DFT results

| compound | space group | case | theory | result |
|---|---|---|---|---|
| SrCaSn2O6 | Pmma | Pmma order with 33% unlike pairs | rigid-ion Morse (force field) | energy difference ΔE with respect to the Imm2 ordered configuration 1.220 meV per atom |
| HfSnSe$_{4}$ | #74 | - | PBEsol | electronic DOS in a window of about ±0.4 eV centered on the Fermi energy 0.266 states/eV per atom |
| Mg₄SSeTe₂ | #111 | +0.5% biaxial strain in the (001) plane | PBEsol | theoretical direct band gap 1.783 eV |
| Fe2SeTe | P-6m2 | -1.5% uniaxial strain along [1-100] | PBEsol | average strain perpendicular to the loading direction 0.440 % |